DFT results

With r2SCAN, we obtain for AlMgPd6 (P4/mmm) a L* value of 83, a CIE a* of -2, a b* (CIELAB color) of 0.00 and a C* of 2. Calculations on Rh4SnSi3 (Pm) with r2SCAN yield a L* value of 75, a CIE a* of -2, a b* (CIELAB color) of 0.00 and a C* of 2. Calculations on GaSbTe2 (R-3m) with r2SCAN+rVV10 yield a L* value of 88, a CIE a* of 3, a b* (CIELAB color) of -5 and a C* of 6. Calculations on CaSi (Pnma) with r2SCAN yield a L* value of 73, a CIE a* of -8, a b* (CIELAB color) of 10 and a C* of 13. Calculations on MgIrP (Pnma) with r2SCAN yield a L* value of 69, a CIE a* of 6, a b* (CIELAB color) of 1 and a C* of 6. With r2SCAN, we obtain for AgC2GaTi4 (P63/mmc) a L* value of 73, a CIE a* of -3, a b* (CIELAB color) of 0.00 and a C* of 3. With r2SCAN, we obtain for CuGaHf (P63/mmc) a L* value of 72, a CIE a* of 5, a b* (CIELAB color) of 7 and a C* of 8. Calculations on InRh2Si (Cmcm) with r2SCAN yield a L* value of 72, a CIE a* of 1, a b* (CIELAB color) of 7 and a C* of 7. Calculations on Cu2Sb (C2/m) with r2SCAN+rVV10 yield a L* value of 84, a CIE a* of 2, a b* (CIELAB color) of 5 and a C* of 5. Calculations on GeLiSc (P-62m) with r2SCAN yield a L* value of 78, a CIE a* of 1, a b* (CIELAB color) of -3 and a C* of 3. With r2SCAN, we obtain for Au4GaZn3 (I4/mmm) a L* value of 88, a CIE a* of 1, a b* (CIELAB color) of 1 and a C* of 1. With r2SCAN, we obtain for NbNiRu2 (P4/mmm) a L* value of 85, a CIE a* of 0.00, a b* (CIELAB color) of -1 and a C* of 1. With r2SCAN, we obtain for In5MgRh (P4/mmm) a L* value of 89, a CIE a* of 0.00, a b* (CIELAB color) of 2 and a C* of 2. With r2SCAN+rVV10, we obtain for Y2MgP (R-3m) a L* value of 70, a CIE a* of -5, a b* (CIELAB color) of -7 and a C* of 9. With r2SCAN, we obtain for AuC2Sc4Zn (P-6m2) a L* value of 75, a CIE a* of -1, a b* (CIELAB color) of 1 and a C* of 2. With r2SCAN, we obtain for Au6Ga2Sb (C2/m) a L* value of 90, a CIE a* of 0.00, a b* (CIELAB color) of 4 and a C* of 4.